Formula & Space group & System & Theory & Remark & Result \\
\hline
intermetallic CoPt5 & - & (110) slab, about 8 Å thick ({100} on the underlying cubic axes), with Ir for the outermost Co & PBEsol & - & mean NN distance 2.651 Å; thickness d from the bottommost to the topmost atom 5.794 Å; minimum distance d_min from a substitution site to any atom in the rest of the slab 2.585 Å \\
orthorhombic In2Ga3P4As(100) slab & Imm2, #44 & 4.0 Å film & r2SCAN & doubtful: it includes the strain energy of another functional's geometry & γ_surf 0.62 J/m² \\
monoclinic nickel bismuth telluride Ni3Bi2Te2(001) slab & C2/m, #12 & 11.5 Å film & r2SCAN & - & electronic density of states near the Fermi level (within about 0.2 eV) 0.613 states/eV per atom \\
tetragonal intermetallic Pd12CuIn3 & P4/mmm, #123 & Hg_In (site 1 of 2), 1 in 6 & PBEsol & - & substitutional energy 1.22 eV \\
Si7CGe6 & R3 & neutral F interstitial, 28-atom cell & r2SCAN & - & maximum displacement of a host atom from its unrelaxed position 0.752 Å \\
tetragonal GdCuOSe(100) slab & P4/nmm, #129 & 7.8 Å film & TASK & - & magnetic moment per atom 1.75 Bohr magnetons per atom \\
orthorhombic lithium bismuth antimonide Li9BiSb2 & Immm, #71 & - & PBEsol & - & volume 17.5 Å³ per atom \\
monoclinic Ge3Sb2Se2Te4 & Cm, #8 & V_Te (q = 0) (site 2 of 4), 33-atom cell, from the pure elements & TM & doubtful: it includes the strain energy of another functional's geometry & E_form 1.53 eV \\